DFT results

| formula | system | theory | remark | result |
|---|---|---|---|---|
| the reaction BH3* → BH2* + H* on Mo(321) precovered with 10.8 F per nm² | 1.11 nm² cell | rev-vdW-DF2 | this method missed its lab check on clean surfaces' barriers | E_a of the reverse step, with the products adsorbed apart as the reference 0.27 eV; change in apparent activation energy relative to the clean surface, both measured from the gas phase 1.42 eV |
| reaction H₂* + Cl* -> HCl* + H* on cobalt/silicon-terminated CoSi(100) precovered with 8.5 Cl/nm² | simulation cell of 1.17 nm² in the surface plane | r2SCAN+rVV10//rev-vdW-DF2 | the same calculation in rev-vdW-DF2 missed its lab check on clean surfaces' barriers; the surface itself rearranges; the barrier may be too high, as the path starts above the reactants' lowest state; the slab's lower magnetic state isn't used | E_a of the reverse step, with the products adsorbed apart as the reference 1.30 eV |
| Si₃H₈* → SiH₃SiHSiH₃* + H* reaction on PF₃-precovered (3.1 PF₃/nm²) RuSi(110) of CsCl type with Ru/Si termination | simulation cell of 0.97 nm² in the surface plane | optB88-vdW//rev-vdW-DF2 | the same calculation in rev-vdW-DF2 missed its lab check on clean surfaces' barriers; an adsorbate has partly split; an adsorbed state may be short-lived | E_a of the reverse step, with the products adsorbed apart as the reference 0.84 eV |
| H₂* → 2 H* on acac-precovered Ir(211) (2.2 acac/nm²) | 1.82 nm² cell, acac: acetylacetonate | RPBE//rev-vdW-DF2 | the saddle is mainly another motion than the bond's breaking | E_a of the reverse step, with the products adsorbed apart as the reference 0.96 eV; transition-state energy referenced to the vapour-phase reactant 0.37 eV |
| the reaction HCOOH* → COOH* + H* on Ru(0001) precovered with 1.3 hfac per nm² | 1.59 nm² cell, hfac: hexafluoroacetylacetonate | r2SCAN+rVV10//rev-vdW-DF2 | the same calculation in rev-vdW-DF2 missed its lab check on clean surfaces' barriers | E_a of the reverse step, with the products adsorbed apart as the reference 0.85 eV |
| H loss from SiHCl₃* to give SiCl₃* and H* on the Si-terminated (110) facet of Mo₃Si already carrying 8.9 C adatoms per nm² | simulation cell of 1.35 nm² in the surface plane | rev-vdW-DF2 | this method missed its lab check on clean surfaces' barriers; the surface itself rearranges; an adsorbed state may be short-lived; may include a further rebuilding of the surface | E_a of the reverse step, with the products adsorbed apart as the reference 1.71 eV |
| formation of H* and I* from HI* on Si-terminated tetragonal WSi₂(112) precovered with 14.5 × 10¹⁴ O atoms/cm² | simulation cell of 1.24 nm² in the surface plane | rev-vdW-DF2 | this method missed its lab check on clean surfaces' barriers; the surface itself rearranges; the layer rearranges into a lower form than its reference; the layer has a lower arrangement that the search missed; the barrier may be too high, as the path starts above the reactants' lowest state; the layer rearranges into a higher form than its reference, and a lower one may exist; may include a further rebuilding of the surface | E_a of the reverse step, with the products adsorbed apart as the reference 2.71 eV |
| the reaction HCOOH* → CHOH* + O* on Rh(111) precovered with 1.9 (Cp) per nm² | 1.57 nm² cell | r2SCAN+rVV10//rev-vdW-DF2 | the same calculation in rev-vdW-DF2 missed its lab check on clean surfaces' barriers; the slab's lower magnetic state isn't used | E_a of the reverse step, with the products adsorbed apart as the reference 0.86 eV |
| the reaction SiI* + H* → HI* + Si* on Si-terminated TaSi2(10-12) precovered with 7.9 Si per nm² | 1.53 nm² cell | optB88-vdW//rev-vdW-DF2 | the same calculation in rev-vdW-DF2 missed its lab check on clean surfaces' barriers; the top lies below the separated reactants or products | E_a of the reverse step, with the products adsorbed apart as the reference -0.02 eV |
| SiHCl₃(ads) → SiHCl₂(ads) + Cl(ads) on Si-terminated IrSi(011), axes b < a < c, at an Si precoverage of 7.6 nm⁻² | simulation cell of 1.57 nm² in the surface plane | rev-vdW-DF2 | this method missed its lab check on clean surfaces' barriers; the surface itself rearranges; a pose with a barely broken bond is lower; an adsorbed state may be short-lived; the saddle is mainly another motion than the bond's breaking | E_a of the reverse step, with the products adsorbed apart as the reference 1.35 eV |
| Si₃H₈* dissociation to SiH₃SiH₂SiH₂* + H* on the (111) face of Si-terminated NiSi₂ carrying 1.7 PF₃ per nm² | simulation cell of 1.15 nm² in the surface plane | r2SCAN+rVV10//rev-vdW-DF2 | the same calculation in rev-vdW-DF2 missed its lab check on clean surfaces' barriers; an adsorbed state may be short-lived; only an estimate, as no saddle converged | E_a of the reverse step, with the products adsorbed apart as the reference 1.60 eV |
| Si₂H₆* → 2 SiH₃* over Si-terminated tetragonal MoSi₂(112) bearing 6.5 Br atoms/nm² | simulation cell of 1.24 nm² in the surface plane | rev-vdW-DF2 | this method missed its lab check on clean surfaces' barriers; the surface itself rearranges; the layer rearranges into a higher form than its reference, and a lower one may exist; the layer has a lower arrangement that the search missed; DFT didn't follow the whole path | E_a of the reverse step, with the products adsorbed apart as the reference 1.60 eV |
| Cl loss from SiHCl₃* to give SiHCl₂* and Cl* on the Si-terminated (101̄2) facet of NbSi₂ already carrying 6.5 Br adatoms per nm² | simulation cell of 1.53 nm² in the surface plane | RPBE//rev-vdW-DF2 | the surface itself rearranges; the layer rearranges into a higher form than its reference, and a lower one may exist | E_a of the reverse step, with the products adsorbed apart as the reference 1.87 eV; transition-state energy referenced to the vapour-phase reactant 3.92 eV |